Computed values

| formula | case | functional | remark | intensity-weighted ⟨ν̃_harm⟩ [cm-1] |
|---|---|---|---|---|
| α-cristobalite SiO2(101) with 4.9 single silanols per nm² | band of the O-H stretch of weakly hydrogen-bonded OH bonded to Si (3 modes per cell) at the reacting site after the step O-MoCl4* + BEt3 → O-MoEtCl3* + BEt2Cl (earlier: MoCl5 binds at O-H and loses Cl as HCl), 1.6 nm² cell | rev-vdW-DF2 | such values missed their lab check in r2SCAN+rVV10; the product may have lower forms | 3614 |